Computed values

formula & symmetry & system & theory & remark & result \\
\hline
MoP (molybdenum phosphide) & P6$_{3}$/mmc, #194 & under +1% of biaxial strain in the (0001) plane & optB88-vdW & - & density of electronic states g(E) within roughly 0.4 eV on either side of the Fermi level 0.417 states/eV per atom \\
Y$_{8}$Ge$_{3}$PS$_{4}$ & R-3m, #166 & - & GGA-PBEsol & - & density of electronic states g(E) within roughly 0.4 eV on either side of the Fermi level 0.247 states/eV per atom \\
Rh$_{3}$Ti$_{5}$ & Im-3m, #229 & Rh-site Cu, 1 in 12 & r²SCAN & - & density of electronic states g(E) within roughly 0.4 eV on either side of the Fermi level 1.049 states/eV per atom \\
RuV$_{2}$Ta & F-43m, #216 & - & HISS & - & density of electronic states g(E) within roughly 0.4 eV on either side of the Fermi level 0.674 states/eV per atom \\
Mn3Fe3PtNi & P4mm & neutral Fe-on-Ni antisite, 32-atom cell & r²SCAN & - & density of electronic states g(E) within roughly 0.4 eV on either side of the Fermi level 0.659 states/eV per atom; spin polarization near the Fermi level -54.38 % \\
Ni$_{4}$ZrP$_{2}$ & P4$_{2}$/mnm, #136 & Zr-site W, 1 in 4 & MGGAC & - & density of electronic states g(E) within roughly 0.4 eV on either side of the Fermi level 0.672 states/eV per atom \\
A15 PtMo$_{3}$ & - & Pt-site Zn, 1 in 8 & HSE12s & - & density of electronic states g(E) within roughly 0.4 eV on either side of the Fermi level 0.774 states/eV per atom \\
LaIr2GaGe & P4/nmm & neutral Ga-on-Ge antisite, 30-atom cell & HSE & - & density of electronic states g(E) within roughly 0.4 eV on either side of the Fermi level 0.448 states/eV per atom \\
V$_{4}$SiSb$_{2}$ & C2/c, #15 & Si-site Ga, 1 in 4 & GGA-PBEsol & - & density of electronic states g(E) within roughly 0.4 eV on either side of the Fermi level 0.830 states/eV per atom \\
Cu$_{5}$Ti & F-43m, #216 & neutral Ti-site vacancy, 24-atom cell & GGA-PBEsol & doubtful: the average over energy may be far from the value at the Fermi level itself, and can even change the other way & density of electronic states g(E) within roughly 0.4 eV on either side of the Fermi level 0.591 states/eV per atom \\
tetragonal yttrium disilicide & - & Si-site Ga, 1 in 36 & GGA-PBEsol & - & density of electronic states g(E) within roughly 0.4 eV on either side of the Fermi level 0.423 states/eV per atom \\
WCs$_{2}$ClBr$_{5}$ & I4mm, #107 & - & r2SCAN+SOC & - & density of electronic states g(E) within roughly 0.4 eV on either side of the Fermi level 0.677 states/eV per atom \\